crystal & symmetry & case & theory & remark & result \\
\hline
O-covered Mo(110) (0.50 ML, threefold sites, 2×1) & - & Si atom (bonded to 4 F, and to O of the surface) of intact adsorbed SiF4, coverage 0.89 per nm² & r²SCAN+rVV10 & partly dissociated, with a bond stretched by over 18%; at best metastable, as a reacted form is lower & shortest bond length Si-F 1.57 Å; longest bond length Si-F 1.91 Å; bond length Si-O (to the surface) 1.72 Å; height above the adsorbate-free surface's top heavy atom 1.8 Å \\
clean Ge(001)-2x1 with its in-plane lattice constant changed by −1.5% & - & reaction Si2H6(g) → Si2H5* + H* (dissociative adsorption) at the two atoms of one dimer (bare Ge and bare Ge), 2.48 nm² cell & r²SCAN+rVV10 & - & zero-point correction to the activation barrier (from the adsorbed state) -0.06 eV; zero-point correction to the transition-state energy (relative to the separated reactants) -0.03 eV; zero-point correction to the adsorption energy before reaction 0.02 eV; zero-point correction to the reaction energy (from the separated reactants to the product) 0.02 eV \\
pristine am-InGaZnO4 surface & - & surface O atom (bonded to H, Ga and In; 0.1 Å below the adsorbate-free surface's top heavy atom) beside reacted hexafluoroacetylacetone (enol) (split into C5HF6O2 (on In and Zn) and H (on O)), coverage 0.86 per nm² & HSE06 ΔSCF on r²SCAN+rVV10 geometries & its lab check passed, but had no case like this; one small patch, and a learned potential made the glass; other products may be lower & core-level O 1s binding energy (from the vacuum level of the adsorbate-free surface, calibrated to one measured line) 538.71 eV; core-level O 1s binding-energy shift (relative to the substrate's own line) 2.66 eV \\
the reaction Al(CH3CH(CH2)CH3)2(N(CH3)2)* → Al(CH3CH(CH2)CH3)(N(CH3)2)* + CH3CH(CH2)CH3* on Al-terminated γ-TiAl(110) & - & - & optB88-vdW//rev-vdW-DF2 & the same calculation in rev-vdW-DF2 missed its lab check & activation barrier from the adsorbed reactant 0.11 eV; energy of the transition state relative to the gas-phase reactant -1.85 eV \\
CHC(O)CH2O adsorbed on Cu(111) & - & - & r²SCAN+rVV10//rev-vdW-DF2 & the same calculation in rev-vdW-DF2 missed its lab check & formation energy (against CH4(g), H2O(g) and H2(g)) 5.02 eV \\
the reaction AlH(hfac)* → Al(hfac)* + H* on Rh(111) & - & hfac: hexafluoroacetylacetonate & harmonic transition-state theory on r²SCAN+rVV10//rev-vdW-DF2 & the same calculation in rev-vdW-DF2 missed its lab check on barriers; the slab's lower magnetic state isn't used & log10 of the forward rate constant in s⁻¹ (200 °C) 12.3; log10 of the forward rate constant in s⁻¹ (300 °C) 12.6; log10 of the forward rate constant in s⁻¹ (400 °C) 12.7; log10 of the backward rate constant in s⁻¹ (300 °C, per site at unit coverages) 12.7 \\
initially clean bixbyite In2O3(111) after adsorption of 3.4 HCl/nm² & - & 1.78 nm² cell & r²SCAN+rVV10 & - & number of broken back bonds in the cell 0.0 \\
Cl substituting for Ni at the coincidence interface of NiAl(110) with bcc Ta(110) & - & one solute atom per 0.70 nm², matched at 2:3 surface cells, rotated by 0°, Ta strained by 0.1% and 0.1% & DFT (r2SCAN) & not checked against measurements; an idealized interface, with no sites tried inside the Ta; the conductor would break within itself first & free-surface segregation energy from a substitutional site in bulk NiAl (negative if bound) (solute on the Ta fracture surface) -6.07 eV \\
ordered In0.75Al0.25As & #215 & Cu-for-Al substitution (CuAl), an ordered alloy & hybrid DFT (HSE06) & - & distance from the Cu atom to its nearest neighbour, As (charge 0) 2.38 Å; displacement of the Cu atom from the lattice site (charge 0) 0.07 Å; distance from the Cu atom to its nearest neighbour, As (charge -1) 2.39 Å; displacement of the Cu atom from the lattice site (charge -1) 0.02 Å; distance from the Cu atom to its nearest neighbour, As (charge -2) 2.39 Å; displacement of the Cu atom from the lattice site (charge -2) 0.02 Å \\
monoclinic P21/c Hf0.5Zr0.5O2 co-doped with Sc (6.25%) and Ta (6.25%) on the cation sublattice & - & stress-free, one quasi-random Hf14Zr14Sc2Ta2O64 cell & r²SCAN+rVV10 & - & density 7.927 g/cm³; effective polar phonon frequency 347 cm-1 \\
bare Si(001)-2×1 & - & band of the twist of SiH2 bonded to Ge and Si (mixed with the wag of SiH2 bonded to Ge and Si; one mode per cell) at the reacting site after the step Si2H6(g) → Si2H5* + H* (at the two atoms of one dimer (bare Si and bare Ge)), 2.4 nm² cell & DFT (PBEsol) & the product may have lower forms & harmonic wavenumber 614 cm-1 \\
solid Al(iPr-guan)2H & - & molecular crystal, space group P21/c, 4 formula units per primitive cell & rev-vdW-DF2 & this method missed its lab check on differences between like compounds; this functional's sublimation energies depend on the pseudopotentials & static sublimation energy (no vibrations) 135.4 kJ/mol; sublimation enthalpy at 298 K (estimated as the static energy minus 2RT) 130.4 kJ/mol; energy to separate the crystal into unrelaxed molecules 143.9 kJ/mol; energy change of a free molecule on relaxing from its shape in the crystal -8.5 kJ/mol \\
one Zr atom on free-standing pristine monolayer 1H-NbS2 & - & where it lands & rev-vdW-DF2 & the same calculation in r2SCAN+rVV10 missed its lab check & distance from the sheet's mid-plane 2.52 Å \\
4H-SiC & P63mc & K on Si's site, on the 2a site with 4 C neighbours at a mean 1.88 Å & DD-RSH-CAM & - & distance from the K atom to its nearest neighbour, C (charge -2) 2.27 Å; displacement of the K atom from the lattice site (charge -2) 0.18 Å; distance from the K atom to its nearest neighbour, C (charge -3) 2.36 Å; displacement of the K atom from the lattice site (charge -3) 0.02 Å \\
freestanding (110)-oriented tetragonal Hf0.5Zr0.5O2 (P42/nmc) thin film with a thickness of 2 cation layers & - & indexed on a 3.6 × 3.6 × 5.2 Å cell, Hf and Zr in alternate planes, with 2 H2O taken up on each face per 26 Å² cell & r²SCAN+rVV10 & not checked against measurements; sensitive to the arrangement of H; the k-mesh can miss a band edge & ionisation energy (mean of both faces) 5.64 eV; electron affinity (mean of both faces) 0.81 eV; calculated band gap (counting any surface states) 4.84 eV \\
e + GeHBr → H + GeBr+ + 2e (dissociative ionization, gas phase) & - & - & B2GP-PLYP-D3(BJ)//ωB97X-D3(BJ) & not checked against measurements & thermochemical threshold energy at 0 K 9.94 eV \\
reaction Pt(cyclo[CH2CH2CHCHCH2CHCHCH])(CH3)2* → Pt(CH3)2* + cyclo[CH2CH2CHCHCH2CHCHCH]* on Si-terminated PtSi(011) (axes b < a < c) & - & - & harmonic transition-state theory on optB88-vdW//rev-vdW-DF2 & the same calculation in rev-vdW-DF2 missed its lab check on barriers; a pose with a barely broken bond is lower; the surface itself rearranges; the saddle is mainly another motion than the bond's breaking & log10 of the backward rate constant in s⁻¹ (300 °C, per site at unit coverages) -2.7 \\
anatase TiO2 with 2 La for Ti and 2 Cl for O in 8 formula units & - & lowest arrangement found, stress-free, space group P-1, the ideal anatase cell's axes a ≤ b & DFT-LDA & the same calculation in r2SCAN+rVV10 missed its lab check; the anatase cell is probably only metastable; the anatase cell is partly reconstructed & soft-mode frequency along a 494 cm-1; soft-mode frequency along b 226 cm-1; soft-mode frequency along c 92 cm-1; soft-mode share of the ionic permittivity along a 0.11; soft-mode share of the ionic permittivity along b 0.24; soft-mode share of the ionic permittivity along c 0.10 \\
dissociation of CH3CHCH2* into CH3CHCH* and H* on Si-terminated hexagonal MoSi2(10-11) & - & - & rev-vdW-DF2 & not checked against measurements & reaction energy (each species adsorbed separately) 0.09 eV \\
reaction RuOF4* + H* → RuOF3* + HF* on the Ru(0001) surface & - & - & RPBE//rev-vdW-DF2 & this method puts whole depositions too far uphill & reaction energy (each species adsorbed separately) 0.01 eV \\
bare, unpassivated (100) TiN & - & C atom (bonded to 2 H and 2 C) of intact adsorbed Si(nPr)Cl3, coverage 0.86 per nm² & r²SCAN ΔSCF on r²SCAN+rVV10 geometries & not checked against measurements; at best metastable, as a reacted form is lower; a bond of the surface opens; the hole is probably overscreened in this small cell & core-level C 1s binding-energy shift (relative to C bonded to 2 H and 2 C in gaseous Si(nPr)Cl3, after adding the adsorbate-free surface's work function) -2.39 eV; final-state (screening) part of the C 1s shift (relative to C bonded to 2 H and 2 C in gaseous Si(nPr)Cl3, after adding the adsorbate-free surface's work function) -1.98 eV \\
CHOH* on Co/Si-terminated CoSi2(110) & - & - & r²SCAN+rVV10//rev-vdW-DF2 & the same calculation in rev-vdW-DF2 missed its lab check & formation energy (against CH4(g), H2O(g) and H2(g)) 1.43 eV \\
gas-phase reaction Mo(NMe2)5 → MoH(NMe2)4 + MeN=CH2 & - & - & transition-state theory on ωB97M(2)//PBE0-D3(BJ) & not checked against measurements; the saddle lies below the separated products & log10 of the high-pressure rate constant in s⁻¹ (200 °C) -1.0; log10 of the high-pressure rate constant in s⁻¹ (300 °C) 1.6; log10 of the high-pressure rate constant in s⁻¹ (400 °C) 3.3 \\
Ta(110) with In on 1/4 of the lattice sites of the first layer & - & - & RPBE & the added element's arrangement is assumed & work function 4.28 eV \\